Computed values

compound, space group, system, method, result, lab value
Ba2OsC2, "Pnnm, no. 58", -, r²SCAN, formation energy -0.05 eV/atom, -
MnPdZn, "P4/mmm, no. 123", (001)-oriented surface, r²SCAN, surface energy 1.40 J/m2, -
Li5CoO4, "P2/c, no. 13", -, r²SCAN, net magnetic moment 0.00 μB/atom, -
ordered Mg0.5Cd0.5S, "P2/m, no. 10", -, r2SCAN+rVV10, volume 24.5 Å³/atom, -
Ca2FeSbO6, P21/c, -, r2SCAN+U, calculated least direct gap 2.55 eV, -
CuMnTeO6, "Pna21, no. 33", -, r2SCAN+U, density 6.07 g/cm³; energy above competing phases 38 meV/atom, -
CuSnCl3, "R-3c, no. 167", (10-11)-oriented surface, r2SCAN+rVV10, surface energy 0.19 J/m2, -
lithium iron sulfate fluoride, "P-1, no. 2", -, r2SCANh, volume 11.0 Å³/atom, -
Au3AlO4, "P-1, no. 2", -, r²SCAN, formation energy -1.04 eV/atom, -
Nb5Co4Ge, "Imma, no. 74", -, r²SCAN, volume 14.6 Å³/atom, -
K16LiV8Mn7H48, "P-3m1, no. 164", -, r2SCAN+rVV10, density 2.40 g/cm³; energy above competing phases 12 meV/atom; cohesive energy 2.67 eV/atom; states at Fermi level 0.02 per eV per atom, -
V5Mn2Zn3, "C2/m, no. 12", -, r²SCAN, volume 13.9 Å³/atom, -
Cu2OsRe3S8, "I-42m, no. 121", -, r²SCAN, volume 16.7 Å³/atom, -
Sc2Ni4Cu2Ga5, "Pm-3, no. 200", -, r²SCAN, bulk modulus 137 GPa, -
Hf2ON2, "Immm, no. 71", -, HSE06, net magnetic moment 0.00 μB/atom, -
AlMo5O9, "P-3, no. 147", -, r2SCAN+U, largest atomic moment 1.75 μB; magnetisation 0.00 T; lead of parallel spins over the best other order -276 meV per magnetic atom, -
Nb8Fe7IrSb8, "F-43m, no. 216", "double counting: fixed, bands: pbesol, kelvin: 600", PBEsol+DMFT at 600 K with a fixed double counting, "magnetic ions' share of the states at the poorer edge of the gap by DMFT, taken as 0 if there is no gap or a wide band sets it 0.00 %", -
KCaLaGd2Y2O5Cl6, "Cm, no. 8", -, r²SCAN, gain of a spin spiral over the lowest collinear order 1.5 meV per magnetic atom; twist of the spin spiral 324 ° per nm; period of the spin spiral 11 Å; angle from collinear of the spiral's nearest spins that turn 63 °, -
Fe3Co4Ge, "P4/mmm, no. 123", -, r²SCAN, shear modulus 111 GPa; Young's modulus 281 GPa, -
α-BIBO, "C2, no. 5", -, r2SCANh, formation energy -2.31 eV/atom, -
Mn2GaN, P63/mmc, -, GGA-PBEsol, density 7.55 g/cm³; energy above competing phases 52 meV/atom, -
Li2BeCl4, "I-4, no. 82", -, r²SCAN, formation energy -1.88 eV/atom, Li2BeCl4 (phase not stated): formation enthalpy -1320 kJ/mol (298 K)
Fe2PdSb6, "P21, no. 4", "double counting: fixed, bands: r2scan, kelvin: 400", "r2SCAN+DMFT at 400 K with a fixed double counting, paramagnetic", paramagnet's gap by DMFT 0.0 eV; paramagnet's largest lasting local moment along one axis by DMFT 0.49 μB; largest instantaneous local moment along one axis by DMFT 1.72 μB, -
Sr3ZnTcO6, R-3c, -, r²SCAN, volume 13.7 Å³/atom, -